First-principles data

crystal, symmetry, system, theory, remark, result
the reaction Rh(cod)(Cp)* + O* → Rh(cyclo[CCH2CH2CHCHCH2CH2CH])(Cp)* + OH* on Rh(211) precovered with 7.9 O per nm², -, "1.78 nm² cell, cod: 1,5-cyclooctadiene", rev-vdW-DF2, "this method missed its lab check on clean surfaces' barriers; the barrier may be too high, as the path starts above the reactants' lowest state; the surface itself rearranges; the layer rearranges into a higher form than its reference, and a lower one may exist; the clean surface's cell may differ in width", "energy of the transition state less that on the clean surface, both relative to the gas 3.83 eV"
amorphous InGaZnO_x (In/Ga/Zn molar ratio 3/2/1), -, "In atom (neighbours O at 2.07, 2.10, 2.11, 2.11 and 2.26 Å; nearest metal Ga at 2.91 Å; 2.33 Å from the defect) at an O vacancy (charge +2; the missing O was bonded to 4 In; nearest metals In at 2.3 Å, In at 2.5 Å, In at 2.6 Å, In at 2.9 Å and In at 3.2 Å)", LAK ΔSCF on r²SCAN geometries, "not checked against measurements; a learned potential made the glass; without the cell's charged background, about 0.2 eV higher per unit of positive charge", core-level In 3d binding-energy shift (relative to its element's mean in the defect-free film) 0.49 eV
H2O adsorbed on Ir(211) precovered with 1.6 (MeCp) per nm², -, 1.82 nm² cell, r²SCAN+rVV10//rev-vdW-DF2, the same calculation in rev-vdW-DF2 missed its lab check on clean surfaces, adsorption energy (negative if bound) -0.79 eV
β-Si3N4(0001) with 6.0 OH and 6.0 NH per nm², -, "Cl atom (bonded to Al; accepting an H bond from O; one of 3 alike) of intact adsorbed AlCl3, coverage 0.67 per nm²", r²SCAN on r²SCAN+rVV10 geometries, "the surface is metastable, as it has a lower form; a bond of the surface opens", "Bader charge of Cl (ground state) -0.80 e; Bader charge of Cl (with the core hole, counting its charge) 0.02 e; adsorbate's gain of Bader electrons with the core hole (which overstates the charge transfer) 0.10; range of the initial-state Cl 2p3/2 shifts over the like atoms (highest less lowest) 0.55 eV"
Br/InP(110) with 5.4 Br atoms nm⁻² adsorbed on the originally clean surface, -, 1.47 nm² cell, r²SCAN+rVV10, "a rebuilt layer, which a real surface needn't reach; from a provisional projection", mean ICOHP of the intact back bonds to P before the modification (surface In bonded to 1 Br of the added atoms) -4.67 eV; mean ICOHP of the intact back bonds to P after the modification (surface In bonded to 1 Br of the added atoms) -4.36 eV
a-HfO2/a-SiO2 stack, -, "O atom (bonded to 1 O at 1.45 Å, 1 Si at 1.75 Å and 1 Hf at 2.33 Å; bonded to the added O; 1.7 Å into the amorphous SiO2 from the interface) at interstitial O (charge 0; 2.2 Å into the amorphous SiO2 from the interface) in a stack", PBEsol ΔSCF on HSE06 geometries, atoms' shifts narrowly missed their lab check; one small model of the interface; a final state kept from drawing electrons into an empty level, core-level O 1s binding-energy shift (relative to the same atom without the defect) 1.45 eV; initial-state part of the O 1s shift (relative to the same atom without the defect) 1.75 eV; final-state (screening) part of the O 1s shift (relative to the same atom without the defect) -0.30 eV
amorphous In-Zn-O with In:Zn = 1:2, -, "O atom (bonded to 1 In and 3 Zn; 3.76 Å from the defect) (the higher in coupling of 2 such) at an O vacancy (charge 0; the missing O was bonded to 1 In and 3 Zn; nearest metals Zn at 1.7 Å, In at 2.4 Å, Zn at 2.4 Å, Zn at 2.7 Å and Zn at 3.0 Å)", r2SCAN meta-GGA, such values missed their lab check; a learned potential made the glass, quadrupole coupling C_Q of ¹⁷O 2.79 MHz; field-gradient asymmetry η 0.59
bare TiN(100) surface, -, "ordered monolayer of the phosphonic acid C11H23O3P (R-PO(OH)2 → RPO3H* + ½ H2, R = undec-10-enyl), 4.48 molecules per nm², 2 per cell", rev-vdW-DF2, this kind of calculation missed its lab check; such tilts were far too large, mean tilt of the tails from the surface normal 42.5 degrees
α-gallium mononitride, -, "(Li(Ga)–Li(i)) defect complex, in its lowest form at each charge", HSEsol, not checked against measurements, "relaxation volume (charge -1, Fermi level at the valence band top) 3.7 Å³; relaxation volume (charge -1, Fermi level at the conduction band bottom) -2.2 Å³; slope of the formation energy with tensile biaxial strain in the (001) plane (charge -1, Fermi level at the valence band top) -78 meV/%; slope of the formation energy with tensile strain under uniaxial stress along [100] (charge -1, Fermi level at the valence band top, minimum over orientations) -35 meV/%; slope of the formation energy with tensile strain under uniaxial stress along [100] (charge -1, Fermi level at the valence band top, maximum over orientations) -8 meV/%"
bare RuAl(110) surface, -, "ordered monolayer of the phosphonic acid C6H7O3P (R-PO(OH)2 → RPO3H* + ½ H2, R = phenyl)", BEEF-vdW on rev-vdW-DF2 geometries, "not checked against measurements; r2SCAN+rVV10's magnetism here may be an artefact; a small difference, which magnifies errors; at one density or more, a ring has leant over, and binds through its carbons", "reaction energy per added molecule (on going from 3.19 to 3.99 per nm², negative if favourable) -3.2 eV"
(11-20) surface of α-AlF3, -, "reaction AlI2* + F* + HI(g) → AlI3* + HF(g) at a top Al atom (originally bonded to 5 F), 1.39 nm² cell", ωB97M-V//r²SCAN+rVV10, not checked against measurements; a state may be metastable, reaction energy of the ligand's uptake 1.25 eV
m-hafnium dioxide, -, "(Mg(Hf)–Y(Hf)) defect complex, charge 0, spin 1/2, about C1 symmetry, nucleus: Hf with 7 O at 2.05 to 2.29 Å, 2.29 Å from the atom with the most spin", DD-PBE0 on HSE06 geometries, -, net spin on the atom (in its Voronoi cell) -0.005 electrons
product complex of the gas-phase ligand exchange Hf(N(CH3)2)4 + Si2H6 → HfH(N(CH3)2)3 + CH3N(CH3)SiH2SiH3, -, singlet, ωB97X-D3(BJ), -, Si-N distance (bond that the reaction forms) 1.82 Å; Si-N Mayer bond order (bond that the reaction forms) 0.84
diamond cubic elemental silicon, "Fd-3m, No. 227", "(Au(Si)–Li(i)) defect complex, charge +1, spin 3/2, about C3v symmetry, nucleus: Si with 4 Si at 2.35 to 2.36 Å, 5.86 Å from the atom with the most spin, mean of 3 alike", PBEsol on HSE06 geometries, the ground state is unsure, net spin on the atom (in its Voronoi cell) 0.035 electrons
amorphous In-Zn-O with In:Zn = 1:5, -, "O atom (bonded to 1 In and 2 Zn; to 2 In and 2 Zn without the defect; 2.34 Å from the defect) at an O vacancy (charge +2; the missing O was bonded to 1 In and 2 Zn; nearest metals In at 2.1 Å, Zn at 2.3 Å, Zn at 2.4 Å, Zn at 3.1 Å and Zn at 3.1 Å)", r2SCAN meta-GGA, "not checked against measurements; a learned potential made the glass; without the cell's charged background, about 0.2 eV higher per unit of positive charge; with the core hole its sign may differ", initial-state O 1s binding-energy shift (relative to its element's mean in the defect-free film) -0.38 eV; initial-state O 1s binding-energy shift (relative to the same atom without the defect) 0.03 eV
"Ge(111), with one H on each top Ge atom, after replacing 4.8 H per nm² by F", -, "removal of one surface atom as GeF2(g), 1.25 nm² cell", rev-vdW-DF2//r²SCAN+rVV10, not checked against measurements; an upper bound, "removal energy (at the easiest site found, with any ligands taken from the surface) 2.25 eV"
polar orthorhombic (Pca21) Hf0.5Zr0.5O2 with Y on 3.12% of the cation sites and P on 3.12% of the cation sites, -, "stress-free, one quasi-random Hf15Zr15YPO64 cell, uniform polarization reversal with the polar and spacer layers swapping roles", DFT (PBEsol), not checked against measurements, "energy of the reversed state relative to the start, with the dopants left in place 26.5 meV per formula unit; spontaneous polarization (half the charge switched along c) 48.7 μC/cm²"
ZnInGaO4, R3m, "As on Zn's site, ordered model, charge +1", r²SCAN + T-matrix, "not checked against measurements; the defect's scattering is probably a little low; a charged defect's resonance can depend on the cell's size; the real, disordered material conducts heat much less well", "lowest resonant phonon-scattering frequency (sharp or broad, from the scattering phase shifts) 2.1 THz"
amorphous InGaZnO_x (In/Ga/Zn molar ratio 1/3/6), -, "Ga atom (bonded to 5 O; to 4 O without the defect; 3.28 Å from the defect) at an O vacancy (charge 0; the missing O was bonded to 1 Ga and 3 Zn; nearest metals Zn at 1.7 Å, Zn at 1.7 Å, Zn at 1.9 Å, Ga at 2.1 Å and Ga at 3.3 Å)", HSE06 on r²SCAN geometries, such values missed their lab check; a learned potential made the glass, quadrupole coupling C_Q of ⁷¹Ga -28.2 MHz
gas-phase ligand exchange between WOF4 and GeH4 to form WH(O)F3 and GeH3F, -, -, transition-state theory with Eckart tunneling on PBE0-D3(BJ)//ωB97X-D3(BJ), not checked against measurements, "log10 of the rate constant in cm³ molecule⁻¹ s⁻¹ (100 °C, high-pressure limit) -28.5; log10 of the rate constant in cm³ molecule⁻¹ s⁻¹ (200 °C, high-pressure limit) -25.2; log10 of the rate constant in cm³ molecule⁻¹ s⁻¹ (300 °C, high-pressure limit) -23.1; log10 of the rate constant in cm³ molecule⁻¹ s⁻¹ (400 °C, high-pressure limit) -21.5"
polar orthorhombic (Pca21) HfO2 with Al on 12.5% of the cation sites and compensating vacancies on 3.12% of the O sites, -, "(111) film at -2% biaxial strain, one quasi-random Hf28Al4O62 cell, uniform polarization reversal through the tetragonal structure", r²SCAN+rVV10, a more distorted form of the stress-free polar phase is lower; the tetragonal structure is distorted, mean travel of the anions relative to the cations 0.440 Å; effective charge of an anion over its travel -1.94 e
C, Fd-3m, "Na on C's site, charge -1, spin 1, about C2v symmetry, nucleus: Na with 12 C at 1.87 to 2.57 Å, part of the defect, 1.87 Å from the atom with the most spin", HSE06 hybrid DFT, the isotropic part lacks core polarization, principal ²³Na hyperfine value (smallest in size) 6.90 MHz; principal ²³Na hyperfine value (middle in size) -8.19 MHz; principal ²³Na hyperfine value (largest in size) -54.1 MHz
O dangling bond (backed by one Ge) with added H near the interface of GeO2 on Ge(111), -, 5.3 Å into the amorphous GeO2 from interface 2, r2SCAN meta-GGA, one site in one model; shallow levels aren't counted; a lower structure may be missing, stable charge across the gap of Ge 0.00 e
ordered Mg0.5Zn0.5O, "Pmc21, No. 26", "Bi(Zn) center, an ordered alloy", DD-RSH-CAM, a further charge may be stable, highest stable charge 3 e; lowest stable charge 0.00 e